First-principles data

| formula | symmetry | system | functional | result | lab value |
|---|---|---|---|---|---|
| SiSe₂ | P4₂/mnm | - | DFT (PBEsol) | lowest ω_opt(Γ) (< 0 if imaginary) -117.0 cm-1 | - |
| Tm | P6₃/mmc | - | PET-OMat-S (machine-learned potential) | lowest ω_opt(Γ) (< 0 if imaginary) 64.60 cm-1 | - |
| InScN₂ | R-3m | +2.4% uniaxial strain along [1-100], other dimensions held | DFT (PBE) | lowest ω_opt(Γ) (< 0 if imaginary) 110.1 cm-1; mean high-frequency relative permittivity 9.476 | - |
| SiGe | P-6m2 | -0.5% biaxial strain in the (10-10) plane | DFT-LDA | lowest ω_opt(Γ) (< 0 if imaginary) 69.97 cm-1 | - |
| 2H-Ge | - | -2.4% biaxial strain in the (10-10) plane, other dimensions held | MACE-MPA-0+D3(BJ) (machine-learned potential) | lowest ω_opt(Γ) (< 0 if imaginary) 69.05 cm-1 | - |
| cubic TiPbO₃ | Pm-3m | - | DFT (PBEsol) | lowest ω_opt(Γ) (< 0 if imaginary) -147.0 cm-1; mean high-frequency relative permittivity 8.634 | TiPbO3 (P4mm): electronic permittivity 7 (300 K) |
| RuCoNiAl | F-43m | - | PET-OMat-S (machine-learned potential) | lowest ω_opt(Γ) (< 0 if imaginary) 187.3 cm-1 | - |
| Nb₅TiCN₅ | P4mm | - | PET-OMat-S (machine-learned potential) | lowest ω_opt(Γ) (< 0 if imaginary) 49.88 cm-1 | - |
| NbBiCa₂O₆ | Amm2 | - | DFT (PBE) | lowest ω_opt(Γ) (< 0 if imaginary) 64.02 cm-1 | - |
| AlCuTe₂ | R-3m | - | PET-MAD-S 1.6 (machine-learned potential) | lowest ω_opt(Γ) (< 0 if imaginary) 52.81 cm-1 | - |
| PbCd | P-6m2 | - | DFT (PBEsol) | lowest ω_opt(Γ) (< 0 if imaginary) 32.05 cm-1 | - |
| PdFe | P6₃/mmc | - | EAM (force field) | lowest ω_opt(Γ) (< 0 if imaginary) 57.29 cm-1 | - |
| NiSi | Pmmn | -4.5% uniaxial strain along [001] | DFT (PBEsol) | lowest ω_opt(Γ) (< 0 if imaginary) 188.2 cm-1 | - |
| SnMgN₂ | R3m | - | DFT (PBEsol) | lowest ω_opt(Γ) (< 0 if imaginary) 119.0 cm-1 | - |
| Al₄Cu | Ccce | - | PET-OMat-S (machine-learned potential) | lowest ω_opt(Γ) (< 0 if imaginary) 64.63 cm-1 | - |
| Al₄Sb₃P | P-43m | - | DFT (PBEsol) | lowest ω_opt(Γ) (< 0 if imaginary) 65.39 cm-1 | - |
| cubic Laves phase W₂Zr | - | -3.6% biaxial strain in the (001) plane, other dimensions held | MACE-MPA-0 (machine-learned potential) | lowest ω_opt(Γ) (< 0 if imaginary) 101.9 cm-1 | - |
| BiAs | R3m | - | DFT (PBE) | lowest ω_opt(Γ) (< 0 if imaginary) 105.7 cm-1 | - |
| CdZnSe2 | P-4m2 | - | PET-OMAD-S (machine-learned potential) | lowest ω_opt(Γ) (< 0 if imaginary) 54.47 cm-1 | - |
| alpha-quartz SiO₂ | P3₂21 | -1.5% biaxial strain in the (0001) plane | DFT (PBEsol) | lowest ω_opt(Γ) (< 0 if imaginary) 125.6 cm-1; mean high-frequency relative permittivity 2.520 | unstrained SiO2 (α-quartz, P3121): electronic permittivity 2.4 |
| HgCdSTe | P3m1 | - | PW91 | lowest ω_opt(Γ) (< 0 if imaginary) 21.83 cm-1 | - |
| Sn2ZrTiO6 | Pmm2 | - | DFT-LDA | lowest ω_opt(Γ) (< 0 if imaginary) -68.79 cm-1 | - |
| HfWMoC2 | R3m | - | PET-OMat-S (machine-learned potential) | lowest ω_opt(Γ) (< 0 if imaginary) 93.23 cm-1 | - |
| SbSi₂TaO₈ | I-4m2 | - | MACE-MPA-0 (machine-learned potential) | lowest ω_opt(Γ) (< 0 if imaginary) 98.58 cm-1 | - |
| ReCr₃ | P4/mmm | - | PET-OMat-S (machine-learned potential) | lowest ω_opt(Γ) (< 0 if imaginary) 42.61 cm-1 | - |
| NiRuSi₂ | P4/mmm | at 6 GPa | DFT (PBE) | lowest ω_opt(Γ) (< 0 if imaginary) 136.6 cm-1 | - |
| MnHfSr₂O₆ | I4/m | - | PET-OMat-S (machine-learned potential) | lowest ω_opt(Γ) (< 0 if imaginary) 28.90 cm-1 | - |
| BiPSeTe2 | R3m | - | PBE+D3(BJ) | lowest ω_opt(Γ) (< 0 if imaginary) 48.19 cm-1 | - |
| Ir₃Co₇ | P3m1 | - | PET-OMat-S (machine-learned potential) | lowest ω_opt(Γ) (< 0 if imaginary) 38.50 cm-1 | - |
| Li2Ag3In3 | Cm | - | PET-OMAD-S (machine-learned potential) | lowest ω_opt(Γ) (< 0 if imaginary) 49.27 cm-1 | - |
| hunchunite (PbAu₂) | - | +2% biaxial strain in the (001) plane | DFT (PBEsol) | lowest ω_opt(Γ) (< 0 if imaginary) -25.63 cm-1 | - |
| Cu₄PtFeMn₂ | Pmm2 | - | MACE-MPA-0 (machine-learned potential) | lowest ω_opt(Γ) (< 0 if imaginary) 101.9 cm-1 | - |